First-principles data

| crystal | space group | system | functional | density of states N(E) averaged over approximately E$_F$ ± 0.4 eV [states/eV per atom] | pair interaction energy E$_{int}$ (negative values indicate attraction) [eV] |
|---|---|---|---|---|---|
| HfNb$_5$Mn$_4$Ru$_2$ | I4mm, #107 | small pair separation | GGA-PBEsol | 0.631 | -0.246 |